[CoCl2(OH)(H2O)2]⁻ anion in water, trigonal bipyramidal, quartet by B3LYP-D4/C-PCM with no outer waters -> Co–Cl bond distance 2.348 Å, Co–O(hydroxo) bond length 1.918 Å, distance from Co to the nearest coordinated water oxygen 2.172 Å, longest Co–water bond distance 2.444 Å
free-standing HfO2 slab (parent phase: tetragonal P42/nmc, orientation: (101), cation layers: 5), Miller indices referred to a 3.6 × 3.6 × 5.2 Å cell, 3 NH3 adsorbed per 45 Å² surface cell on each side by r2SCAN+rVV10 (remark: not checked against measurements; it may have no barrier to the lower form; sensitive to the arrangement of H; only metastable) -> magnitude of the vacuum-level step across the film 0.00 eV, shift in bulk-based ionization potential from the bare-slab value (averaged over both surfaces) -2.46 eV
InGaZnO4 (amorphous), Ga atom (bonded to 4 O; 3.97 Å from the defect) at interstitial H (charge -1; as H on metal; nearest metals Zn at 1.6 Å, In at 2.1 Å, Zn at 2.8 Å, In at 3.0 Å and Ga at 3.3 Å) by r²SCAN (remark: not checked against measurements; a learned potential made the glass; usually not the lowest form at this charge; without the cell's charged background, about 0.2 eV higher per unit of positive charge; with the core hole its sign may differ) -> initial-state ΔBE(Ga 1s) vs. the Ga mean in the defect-free film -0.08 eV, defect-induced initial-state shift in the Ga 1s binding energy of the same atom 0.18 eV
bare Cu(111), inhibitor layer of phenylphosphonic acid (bound by PhPO3H2 → PC6H6O3* + ½ H2), 1.48 nm² cell by optB88-vdW//r2SCAN+rVV10 (remark: r2SCAN+rVV10 missed its lab check on layers' densities and losses) -> mean reaction energy of the molecules added between 4 and 4.7 per nm² -1.28 eV, mean reaction energy of the molecules added between 4.7 and 5.4 per nm² 1.48 eV
amorphous Al2O3 with 7.2 OH groups/nm², surface O atom (bonded to 3 Al; accepting an H bond from O; 2.9 Å below the adsorbate-free surface's top heavy atom) beside intact adsorbed GaCl3, coverage = 0.90/nm2 by HSE06 ΔSCF on r2SCAN+rVV10 geometries (remark: its lab check passed, but had no case like this; one small patch, and a learned potential made the glass; the surface is metastable, as it has a lower form; a bond of the surface opens) -> binding energy Eb of the oxygen 1s level with respect to the vacuum level of the surface without adsorbates (calibrated to one measured line) 535.89 eV, O 1s CLS relative to the substrate component -0.10 eV
bare (111)-oriented iridium surface, surface Ir atom (bonded to 9 Ir, and to Cl and Al of the adsorbate; 0.1 Å above the adsorbate-free surface's top heavy atom) beside intact adsorbed AlMeCl2, coverage = 0.98/nm2 by r2SCAN+rVV10 -> smallest bond length d(Ir–Ir) 2.70 Å, max. Ir-Ir bond distance 2.81 Å, surface–adsorbate Ir–Cl bond length 2.49 Å, surface–adsorbate Ir–Al bond length 2.92 Å
H-free a-SiO_xC_y with 9 at.% C (cell composition Si42C10O64), reaction Si-O + HCl → Si-Cl + H-O of one molecule with one Si-O bond, on average for 3 bonds taken as representative by r2SCAN+rVV10 (remark: this method missed its lab check on reaction energies; the glass is a bond-switching model; at some sites the attacked bond doesn't fully break) -> ΔrE relative to the infinitely separated molecule and glass, negative if exoergic 0.90 eV
the gas-phase reaction Si(OCH3)3(CH2CH2CH3) + cyclo[CH2SiH2CH2SiH2] → Si(OCH3)2(CH2CH2CH3)(CH2SiH2CH2SiH2OCH3), second reactant: a molecular model of a carbosilane ring of two Si; surface modeled: a low-k organosilicate by ωB97X-D3(BJ) -> Hirshfeld charge on the less positive Si at the reaction site in the product 0.39 e, Hirshfeld charge on the more positive Si at the reaction site in the product 0.46 e
a parallel bilayer of H-MoTe2 in AbA BcB stacking, under a vertical pressure of 8 GPa, sites lettered from the bottom, anions in capitals by optB86b-vdW (remark: not checked against measurements; sensitive to the choice of valence shells) -> d_int (distance between the layers' facing atomic planes) 2.856 Å
RhCl(CO)2* + H* -> Rh(CO)2* + HCl* on Rh (111) by r2SCAN+rVV10//rev-vdW-DF2 (remark: this method puts whole depositions too far uphill; the slab's lower magnetic state isn't used) -> surface reaction energy ΔE, each adsorbate in its own cell 1.42 eV
amorphous organosilicate dielectric (SiCOH) with a CH2 bridge fraction of 0.25 (model composition Si32C16O48H32), one N2 molecule, at the diffusion bottleneck of one supercell, ring containing 8 Si, 2 C and 6 O, centred 1.65 Å from the nearest atom of the undistorted network, closest approach N···H 2.45 Å by rev-vdW-DF2 on r2SCAN+rVV10 geometries (remark: not checked against measurements; the glass is a bond-switching model) -> ETS − E_gas for permeation (TS: highest point of the easiest path through the glass, gas: free-gas reference state) 0.69 eV, bottleneck energy of the easiest diffusion path through the glass, relative to the most stable site 0.95 eV
gas-phase reaction NH3 + Si(OCH3)(OSiH3)3 → Si(OH)(OSiH3)3 + CH3NH2, second reactant: a molecular model of a methoxy group; surface modeled: silica by ωB97X-D3(BJ) -> molar activation entropy from infinitely separated reactants along the singlet reaction path at 1 bar and 298 K -163.9 J/(mol K), ZPE(TS) − ΣZPE(isolated reactants) for the singlet path 6.0 kJ mol⁻¹
the aqueous equilibrium [YF3(H2O)4] + F⁻ ⇌ [YF4(H2O)3]⁻ + H2O by PBE0-D3(BJ)/SMD//B3LYP-D4 with no outer waters (remark: the same calculation in ωB97M-V/SMD missed its lab check; the method's mean absolute error on like measurements is 8.8 log units) -> common logarithm of the equilibrium binding constant at 25 °C 11.3
gas-phase Si2HCl5 fragmenting into SiCl3SiHCl and atomic chlorine, parent molecule: pentachlorodisilane by CCSD(T)//ωB97X-D3(BJ) (remark: not checked against measurements) -> D_0 4.59 eV
amorphous In-Ga oxide (In:Ga = 2:1), O atom (bonded to 2 In and 1 Ga; 2.66 Å from the defect) at interstitial H (charge +1; as a hydroxyl; nearest metals In at 2.6 Å, In at 2.6 Å, In at 2.9 Å, In at 3.2 Å and Ga at 3.4 Å) by r²SCAN (remark: such values missed their lab check; a learned potential made the glass) -> NQCC C_Q for ¹⁷O 4.59 MHz, ηQ 0.41
a-In–Ga–Zn–O with cation ratio In:Ga:Zn = 2:1:1, In atom (bonded to 5 O; 3.13 Å from the defect) at interstitial H (charge -1; as a hydroxyl; nearest metals In at 2.5 Å, In at 2.7 Å, Zn at 2.8 Å, Zn at 2.8 Å and In at 2.9 Å) by HSE06 on r2SCAN geometries (remark: such values missed their lab check, which had only other elements; a learned potential made the glass; the structure isn't a minimum in HSE06; metals trap two of the electrons, and in HSE06 such forms are almost never as stable as charge +1; includes a lasting rearrangement of the glass; the sign means little, as η is near 1) -> ¹¹⁵In NMR quadrupolar coupling parameter C_Q -229 MHz
Ge(100)-(2×1) surface with every surface dimer terminated by one Cl per atom, etch step (*Ge)GeCl3 → *GeCl + GeCl2(g) (GeCl2 leaving; once the site has reacted with 2 HCl), 1.28 nm² supercell by rev-vdW-DF2//r2SCAN+rVV10 (remark: r2SCAN+rVV10 missed its lab check on desorption; includes the strain of a crowded layer) -> ΔE_rxn (to separated products) 0.30 eV, desorption energy of the gaseous reaction product 0.37 eV
YNiSi (Pnma, no. 62), r2SCAN cell and atomic positions, with c > a > b by r2SCAN + SOC + Boltzmann transport with a constant mean free path (remark: the same calculation in r2SCAN missed its lab check; so anisotropic that a polycrystal's value can lie far from the mean) -> apparent carrier conc. n_Hall at 295 K (from magnitude of avg. RH) 2.95 ×10²² cm⁻³, Hall mobility per nm of mean free path at 295 K 1.32 cm²/Vs
Ge in place of one N atom 4.8 Å below the N-terminated ε-TaN(10-11) surface by RPBE on rescaled rev-vdW-DF2 geometries (remark: the same calculation in rev-vdW-DF2 missed its lab check on pure metals) -> substitution energy (Ge taken from solid Ge, N returned to gaseous NH3 minus 3/2 H2) 5.76 eV
organosilicate glass (SiCOH) with CH3/Si = 2/3 (Si27C18O45H54 model), reaction Si-CH3 + HBr → Si-Br + CH4 of one molecule with one Si-CH3 bond, 1.85 Å bond selected for a low-energy activated complex, first shell of 3 O and 1 C for the attacked Si, 3 H and 1 Si for the leaving C, Si–C–neighbor angles 110°, 111°, 112° by transition-state theory on r2SCAN+rVV10 (remark: not checked against measurements; the glass is a bond-switching model; may be several orders of magnitude too high; no tunnelling or back reaction) -> lg k at 25 °C (rate constant k in s⁻¹, reactant molecule already beside the bond) -14.2, base-10 logarithm of the per-bond reaction rate in s⁻¹ under equilibrium with the gas phase (p = 1 bar, T = 25 °C) -16.1
amorphous Si3N4 with surface densities of 4.3 NH2 and 4.3 NH per nm², reaction N-H* + HfCl4 → N-HfCl3* + HCl at a full inhibitor layer of trichloro(propyl)silane (bound by Si(nPr)Cl3 + H* → SiC3H7Cl2* + HCl; 2.6 per nm²), less one molecule per cell,, surface cell area 1.16 nm² by r2SCAN+rVV10 (remark: an unconfirmed saddle; one patch of a glass that a learned potential made; the slab has a lower form) -> reacting Hf···N separation at the transition state 2.07 Å, transition-state N-H distance of the reacting pairs, shorter of the two 2.59 Å, max of the two reacting N-H distances at the TS 3.69 Å, reacting Hf···Cl separation at the transition state 4.17 Å, reacting H···Cl separation at the transition state 1.29 Å
H2 adsorbed on Al-terminated Al3Ti(110) by r2SCAN+rVV10//rev-vdW-DF2 (remark: the same calculation in rev-vdW-DF2 missed its lab check) -> ΔE_ads (negative for stable adsorption) -0.05 eV
BiScO3 in the hexagonal 4H structure, fully optimized at 0 GPa, P31c space group by HSE06 on r2SCAN+rVV10 geometries (remark: not checked against measurements; the 4H hexagonal cell's phonons weren't tested) -> calculated band gap Eg 4.51 eV
phosphosilicate glass with one P to eight Si (modelled as Si32P4O74), one CO molecule, at one cell's bottleneck, centred 2.21 Å from the nearest atom of the undisturbed glass, closest contact O to O 2.53 Å by rev-vdW-DF2 on r2SCAN+rVV10 geometries (remark: not checked against measurements; the glass is a bond-switching model) -> ETS − E_gas for permeation (TS: highest point of the easiest path through the glass, gas: free-gas reference state) 0.90 eV, bottleneck energy of the easiest diffusion path through the glass, relative to the most stable site 1.21 eV